Simulation summary

AlH(N(CH3)3) adsorbed on Al-terminated RuAl(100) | rev-vdW-DF2 | Bader net charge Q$_{ads}$ -0.40 e | work function change upon adsorption at one adsorbate per 1.07 nm² -0.90 eV | ω$_{max}$ of the adsorbate (harmonic) 3036 1/cm
gaseous [GaH3]2, name: gallium trihydride dimer | binary-encounter-Bethe (BEB) theory on Hartree-Fock orbitals with an ωB97M-V threshold (remark: not checked against measurements) | total electron-impact ionization cross section at the peak 8.09 Å² | electron impact energy at maximum σ$_{ion}$ 71 eV
α-cristobalite SiO$_{2}$(101) surface with 4.9 single silanol groups per nm², Cl atom (in C4H9Cl2HfO; bonded to Hf; one of 2 alike) of the adsorbed product of the step O-HfCl3* + tBuOH → O-HfCl2(OtBu)* + HCl (earlier: HfCl4 binds at O-H and loses Cl as HCl), coverage 0.61 per nm² | PBEsol ΔSCF on r2SCAN+rVV10 geometries (remark: its lab check passed, but had no case like this; the product may have lower forms) | Cl 2p3/2 BE (vs. E$_{vac}$ of the adsorbate-free surface, one-point calibration to experiment) 204.39 eV
Cl-adsorbed Mo(110) (θ = 4.8 Cl/nm², initially adsorbate-free surface), removal of one surface atom as MoCl4(g), 0.84 nm² cell | rev-vdW-DF2//r2SCAN+rVV10 (remark: not checked against measurements; an upper bound) | E$_{rem}$, lowest value among the sites found, any ligands sourced from the surface 9.61 eV
gas-phase dissociative ionization e⁻ + ZnMe(O2CH) → Zn(O2CH) + CH3⁺ + 2 e⁻ | ωB97M-V//ωB97X-D3(BJ) (remark: not checked against measurements) | 0 K thermochemical threshold energy 12.90 eV
α-Al$_{2}$O$_{3}$(0001) following HF adsorption on the bare surface to θ = 7.3 nm⁻², reaction HF(g) → HF(surface, split or whole), 1.37 nm² cell | rev-vdW-DF2//r2SCAN+rVV10 (remark: not checked against measurements; a rebuilt layer, which a real surface needn't reach) | average reaction energy from zero to this coverage -1.93 eV | avg. reaction energy, initial coverage 5.1 nm⁻², final coverage as stated -1.38 eV
fluorinated anatase TiO2(001), with 4.7 terminal F per nm², etch step HF(g) → F (on 1 Ti) + H (on 1 O) (HF splitting its H-F bond, starting over Ti and O), 1.28 nm² cell | transition-state theory on ωB97M-V//r2SCAN+rVV10 (remark: not checked against measurements) | log10(rate/s⁻¹) per free site, from the gas at 1 Torr and 600 °C 4.4 | log10(k/s⁻¹) from the adsorbed state at 25 °C 11.6 | log10(k/s⁻¹) from the adsorbed state at 250 °C 11.9 | log10(k/s⁻¹) from the adsorbed state at 600 °C 12.1
a-InGaZnO (In:Ga:Zn = 3:1:2), O atom (neighbours In at 2.08 Å (which has 6 O), In at 2.10 Å (5 O), In at 2.10 Å (5 O)), defect-free, quenched sample 4, 1 eV broadening, energy scale calibrated to ZnO's measured peak | r2SCAN with half a core hole (remark: such values missed their lab check; a learned potential made the glass) | O K-edge onset energy (σ = 0.25 Mb) 530.73 eV | spectral centroid E$_{c}$ of the oxygen K-edge absorption in the range 528 to 548 eV 538.48 eV | O K-edge NEXAFS peak position (1st of 3) 532.3 eV | O K-edge photoabsorption peak location (no. 2 of 3) 535.1 eV | O K-edge XANES peak position (peak 3 of 3) 539.6 eV
Rh5Si3 (Pbam), r2SCAN structure, axes c < a < b | DFT-r2SCAN | areal ballistic conductance for transport normal to the (001) plane 0.438 ×10¹⁵ S/m² | areal ballistic conductance for transport normal to the (100) plane 0.441 ×10¹⁵ S/m² | areal ballistic conductance for transport normal to the (010) plane 0.319 ×10¹⁵ S/m² | areal ballistic conductance for transport normal to the (110) plane 0.410 ×10¹⁵ S/m² | areal ballistic conductance for transport normal to the (101) plane 0.435 ×10¹⁵ S/m² | areal ballistic conductance for transport normal to the (011) plane 0.430 ×10¹⁵ S/m²
Si(001)/SiO$_{2}$/HfO$_{2}$ structure with lanthanum incorporated in the gate dielectric, model's 4 O atoms bonded to four Hf in the amorphous HfO2 in a stack | PBEsol on HSE06 geometries (remark: atoms' shifts narrowly missed their lab check; one small model of the interface; includes this model's interface dipole) | average initial-state O 1s XPS shift from the mean binding energy inside the amorphous SiO$_{2}$ on the top side of the channel -0.35 eV | minimum O 1s core-level binding-energy shift (initial-state approximation, referenced to the mean inside the amorphous SiO$_{2}$ layer on the upper face of the channel) -0.45 eV | O 1s initial-state CLS, maximum (ref. mean line inside a-SiO$_{2}$ on top channel face) -0.27 eV
interstitial N$_{2}$ in amorphous In-Zn-O (In:Zn = 1:1), at a site beside a void where it rests at charge 0 as an N2 molecule, with N bonded to no metal, and N bonded to Zn at 2.49 Å, Fermi level at the conduction band minimum, against N2 gas | DD-PBE0 (remark: a learned potential made the glass; not checked against measurements; without dispersion; one site in one model) | defect formation energy E^f[X^q] for q = 0 1.11 eV
bare (110) face of Cu, recoil ejection of Cu from the surface, kick along the outward normal to the Cu atom, which has 7 Cu-Cu bonds to the surface and is outermost, 0.72 nm² cell at 0 K, one trajectory after a recoil of 4.723 eV | r2SCAN molecular dynamics | E$_{⊥}$(Cu) at t = 14.92 fs 4.23 eV | E$_{⊥}$(Cu) at t = 30.73 fs 3.33 eV | E$_{⊥}$(Cu) at t = 45.58 fs 2.57 eV | E$_{⊥}$(Cu) at t = 66.41 fs 1.78 eV | E$_{⊥}$(Cu) at t = 87.26 fs 1.23 eV | E$_{⊥}$(Cu) at t = 118.49 fs 0.72 eV